Computed values

| compound | space group | case | expt. | theory | remark | result |
|---|---|---|---|---|---|---|
| gallium aluminum arsenide (Ga3AlAs4) | Cm | Ge on the Al site (site 1 of 2), substituted fraction x = 1/4 | - | GGA-PBEsol | - | lattice constant a 13.20 Å; lattice constant b 8.069 Å; lattice constant c 9.598 Å; mean distance from the doped site to its 4 nearest neighbours 2.501 Å; change in volume per atom 0.863 % |
| GeInO7ScSi | P1 | neutral interstitial Ge, supercell of 33 atoms | - | r2SCAN+rVV10 | - | calculated widest gap near the Fermi level 2.501 eV; calculated gap between filled and empty levels 2.501 eV |
| intermetallic HfCo2 | Fd-3m | neutral Hf monovacancy, supercell of 24 atoms | - | GGA-PBEsol | doubtful | spin polarisation near the Fermi level -31.73 %; net spin moment of the cell 11.07 μB; largest spin moment on one atom 1.085 μB |
| magnesium orthogermanate (Mg2GeO4) | P-3m1 | N on the O site (site 1 of 2), substituted fraction x = 1/16 | - | GGA-PBE | doubtful | largest spin moment on one atom 0.476 μB |
| lanthanum titanium oxide (La4Ti3O12) | R-3 | Hf on the La site (6-fold site), substituted fraction x = 1/8 | - | GGA-PBEsol | - | net spin moment of the cell 0.999 μB; largest spin moment on one atom 0.298 μB |
| calcium metavanadate (CaV2O6) | C2/m | - | - | CHGNet 0.3.0 (machine-learned potential) | - | volume 16.0 Å³ per atom |
| intermetallic Sc3In | - | (111)-cut slab, ≈8 Å thick, In → Cd substitution at the outermost In sites | - | DFT-LDA | - | density of states within about 0.2 eV of the Fermi level 1.722 states/eV per atom |
| Ge3SiSn6 | Pm | - | - | r2SCAN meta-GGA | - | volume 29.8 Å³ per atom |
| tungsten vanadium sulfide (WVS4) | Pmmn | two-dimensional structure, 1 monolayer | - | rev-vdW-DF2 | - | formation energy -0.92 eV per atom |
| MgO | Fm-3m | (001) surface, 10.4 Å film | surface energy 1.2 J/m² (rock-salt, (001) face) | GGA-PBE | doubtful: it includes the strain energy of another functional's geometry | surface energy 0.75 J/m² |
| intermetallic Na3AgIn2 | Fd-3m | neutral In monovacancy, supercell of 24 atoms | - | GGA-PBEsol | - | density of states within about 0.4 eV of the Fermi level 0.387 states/eV per atom |
| scandium bismuth gallium oxide (ScBi2GaO6) | R3 | Ge on the Bi site (site 1 of 2), substituted fraction x = 1/8 | - | DFT-LDA | doubtful: it includes the strain energy of another functional's geometry | substitution energy 0.81 eV |
| Na2BiSbO6 | R3 | - | - | AM05 | doubtful: it includes the strain energy of another functional's geometry | formation energy -1.35 eV per atom |
| BiCuOSe | P4/nmm | (100) surface, 5.8 Å thick film | - | TPSS | - | work function 3.89 eV |
| HfO2 | - | (001) film, about 8 Å thick, with Zr for the outermost Hf | - | GGA-PBEsol | - | electron affinity 2.04 eV |
| manganese iridium germanide (MnIrGe2) | P6/mmm | - | - | MACE-MPA-0 (machine-learned potential) | - | shear modulus (Hill average) 68.25 GPa; Young's modulus (Hill average) 175.3 GPa; elastic constant C11 253.0 GPa; elastic constant C12 100.6 GPa; elastic constant C13 69.05 GPa; elastic constant C33 241.3 GPa |
| zirconium titanium silicide (ZrTiSi4) | F222 | - | - | GGA-PBE | - | calculated band gap 0.00 eV |
| manganese zinc sulfide (MnZnS2) | - | (110)-cut slab, ~7 Å thick ({100} of the parent cubic lattice), outermost Mn replaced by Sn | - | r2SCAN meta-GGA | doubtful | spin polarisation near the Fermi level 60.12 % |
| C2Ge2Si3Sn | P3m1 | Ga on the Sn site, substituted fraction x = 1/4 | - | GGA-PBEsol | - | density of states within about 0.4 eV of the Fermi level 0.128 states/eV per atom |
| delta-WN | P-6m2 | (11-20) surface, 4.3 Å film | - | PET-OMAD-S (machine-learned potential) | - | surface energy 2.23 J/m² |
| Ruddlesden–Popper O7Sr3Ti2 | I4/mmm | Fe on the Ti site, substituted fraction x = 1/4 | - | GGA-PBEsol | - | lattice constant a 3.857 Å; lattice constant c 20.13 Å; mean distance from the doped site to its 6 nearest neighbours 1.893 Å; change in volume per atom -2.308 % |
| monoclinic indium germanate | - | (110) surface, 5.2 Å thick film | bulk In2Ge2O7 (C2/m): band gap 4.43 eV | GGA-PBEsol | - | calculated band gap 1.69 eV |
| C3Hf2N3NbZr3 | P31m | - | - | GGA-PBEsol | doubtful: it includes the strain energy of another functional's geometry | energy of mixing from HfZrCN and NbZrCN in the P3m1 structure 8.052 meV/atom |
| In3Al2PAs4 | R3m | (11-20) surface, 6.3 Å film | - | SCAN | doubtful: it includes the strain energy of another functional's geometry | surface energy 0.68 J/m² |